DFT results

SiCl3–H bond-breaking step SiHCl3* → SiCl3* + H* on Si-terminated NbSi2(10-12) with 3.9 CH3O nm⁻² preadsorbed, simulation cell of 1.53 nm² in the surface plane by RPBE//rev-vdW-DF2 (remark: the saddle is mainly another motion than the bond's breaking; the clean surface's value is doubtful) -> E_TS(covered) − E_TS(clean), both relative to the gas phase 0.18 eV
CH3OH* → CH3* + OH* on the Ru(0001) surface with 1.3 PhEt nm⁻² preadsorbed, 1.59 nm² cell, PhEt: ethylbenzene by RPBE//rev-vdW-DF2 (remark: only an estimate, as no saddle converged; the clean surface's cell may differ in width) -> E_TS(covered) − E_TS(clean), both relative to the gas phase -0.35 eV
dissociation of adsorbed CH3OH into adsorbed CH3O and H on Mo(321) with 2.4 preadsorbed Cp ligands per nm², simulation cell of 1.67 nm² in the surface plane by RPBE//rev-vdW-DF2 (remark: the layer has a lower arrangement that the search missed; the clean surface's cell may differ in width) -> E_TS(covered) − E_TS(clean), both relative to the gas phase 0.59 eV
reaction AlH3(N(CH3)3)* → AlH3* + N(CH3)3* on Al-terminated θ-CuAl2(001) precovered with 0.5 iPr-amd per nm², 1.83 nm² cell, iPr-amd: N,N'-diisopropylacetamidinate by r2SCAN+rVV10//rev-vdW-DF2 (remark: the same calculation in rev-vdW-DF2 missed its lab check on clean surfaces' barriers; only an estimate, as no saddle converged; the clean surface's cell may differ in width) -> E_TS(covered) − E_TS(clean), both relative to the gas phase 0.04 eV
reaction IrCp(CO)2* → Ir(CO)2* + (Cp)* on Ir(111) precovered with 7.4 O per nm², simulation cell of 1.61 nm² in the surface plane by optB88-vdW//rev-vdW-DF2 (remark: the same calculation in rev-vdW-DF2 missed its lab check on clean surfaces' barriers; the barrier may be far too high, as the path may not begin at the reactant's lowest pose; DFT didn't follow the whole path; it binds differently on the clean surface) -> E_TS(covered) − E_TS(clean), both relative to the gas phase 1.97 eV
SiH3CH3* → SiH2CH3* + H* on Ni/Si-terminated NiSi(111) with 1.9 Cp/nm² preadsorbed, simulation cell of 1.54 nm² in the surface plane by optB88-vdW//rev-vdW-DF2 (remark: the same calculation in rev-vdW-DF2 missed its lab check on clean surfaces' barriers; the clean surface's cell may differ in width) -> E_TS(covered) − E_TS(clean), both relative to the gas phase -0.02 eV
the reaction AlH3(N(CH3)3)* → AlH3* + N(CH3)3* on Al-terminated RuAl(100) precovered with 1.9 chd per nm², 1.61 nm² cell, chd: 1,3-cyclohexadiene by optB88-vdW//rev-vdW-DF2 (remark: the same calculation in rev-vdW-DF2 missed its lab check on clean surfaces' barriers; only an estimate, as no saddle converged; the clean surface's cell may differ in width) -> E_TS(covered) − E_TS(clean), both relative to the gas phase 0.02 eV
reaction Rh(C2H4)2(acac)* → Rh(CH3C(O)CHC(CH2)O)(C2H4)2* + H* on Rh(111) precovered with 5.1 C2H5 per nm², 1.57 nm² cell, acac: acetylacetonate by rev-vdW-DF2 (remark: this method missed its lab check on clean surfaces' barriers; the barrier may be too high, as the path starts above the reactants' lowest state; it binds differently on the clean surface) -> E_TS(covered) − E_TS(clean), both relative to the gas phase 2.77 eV
reaction Co(EtCp)2* → Co(cyclo[C(CHCH3)CHCHCHCH])(EtCp)* + H* on Si-terminated CoSi2(111) precovered with 6.1 Co per nm², simulation cell of 1.49 nm² in the surface plane by optB88-vdW//rev-vdW-DF2 (remark: the same calculation in rev-vdW-DF2 missed its lab check on clean surfaces' barriers; it binds differently on the clean surface) -> E_TS(covered) − E_TS(clean), both relative to the gas phase -1.03 eV
reaction SiH2Cl2* → SiH2Cl* + Cl* on Si-terminated IrSi(011) (axes b < a < c) precovered with 2.5 CH2CHCH2 per nm², simulation cell of 1.57 nm² in the surface plane by rev-vdW-DF2 (remark: this method missed its lab check on clean surfaces' barriers; DFT didn't follow the whole path; the clean surface's value is doubtful) -> E_TS(covered) − E_TS(clean), both relative to the gas phase 0.48 eV
reaction SiH3N(CH3)2* → SiH2N(CH3)2* + H* on Si-terminated C54-TiSi2(111) precovered with 3.9 (Cp) per nm², simulation cell of 1.82 nm² in the surface plane by RPBE//rev-vdW-DF2 (remark: the layer has a lower arrangement that the search missed; getting through the layer probably has a higher barrier; it binds differently on the clean surface; the clean surface's cell may differ in width) -> E_TS(covered) − E_TS(clean), both relative to the gas phase 1.82 eV
MoO2Br2(a) → MoO2Br(a) + Br(a) on Si-terminated Mo3Si(110) predosed to a coverage of 17.7 Mo atoms/nm², simulation cell of 1.35 nm² in the surface plane by rev-vdW-DF2 (remark: this method missed its lab check on clean surfaces' barriers; the clean surface's value is doubtful) -> E_TS(covered) − E_TS(clean), both relative to the gas phase -4.60 eV
the reaction SiH2I2* → SiH2I* + I* on Co/Si-terminated CoSi(100) precovered with 5.1 I per nm², 1.17 nm² cell by RPBE//rev-vdW-DF2 (remark: the layer rearranges into a higher form than its reference, and a lower one may exist; the search may have missed a lower arrangement of the layer; only an estimate, as no saddle converged; it binds differently on the clean surface) -> E_TS(covered) − E_TS(clean), both relative to the gas phase 3.99 eV
the reaction AlCl3* → AlCl2* + Cl* on Al/Sc-terminated Al3Sc(111) precovered with 2.5 Me-amd per nm², 2.03 nm² cell, Me-amd: N,N'-dimethylacetamidinate by optB88-vdW//rev-vdW-DF2 (remark: the same calculation in rev-vdW-DF2 missed its lab check on clean surfaces' barriers; the saddle has no imaginary mode on a rigid slab; the layer rearranges into a higher form than its reference, and a lower one may exist; the clean surface's cell may differ in width) -> E_TS(covered) − E_TS(clean), both relative to the gas phase 0.25 eV